KMgTlSiTe4 [I222], P substituting for Te, 1 in 16; DFT (r2SCAN); energy of substitution 1.74 eV
In1 N1 [F-43m], gold on the indium site, site fraction 1/27; hybrid DFT (HSE06) (remark: doubtful); energy of substitution 5.12 eV